Calculations on Ra4US6 (R-3c) with r²SCAN+rVV10 yield a number of electrons in occupied 6d states per U atom of 2.5, a number of electrons in occupied 5f states per U atom of 2.9, a mean energy of the filled uranium 5f states measured from the valence band edge of -0.89 eV, a number of electrons in occupied 3p states per S atom of 5.1 and a mean energy of the filled sulfur 3p states measured from the valence band edge of -2.61 eV.